{"compound": "Si at the coincidence interface of Ru(0001) with Si-terminated 3C-SiC(111)", "system": "substituting on the most open Ru site, one solute atom per 0.76 nm², matched at 4:3 surface cells, rotated by 30°, SiC strained by 1.4% and 1.4%", "method": "r²SCAN", "remark": "not checked against measurements; an idealized interface, with no sites tried inside the SiC", "segregation energy ΔE_seg from a bulk Ru substitutional site (negative if bound) [eV]": -0.53}
{"compound": "InGaZnO4 (amorphous, low density, 5.53 g/cm³)", "system": "Ga atom (bonded to 4 O at 1.82 to 1.88 Å), defect-free, quenched sample 4", "method": "r²SCAN", "remark": "such values missed their lab check; a learned potential made the glass", "C_Q(⁷¹Ga) [MHz]": 25.4, "quadrupolar asymmetry parameter ηQ": 0.54}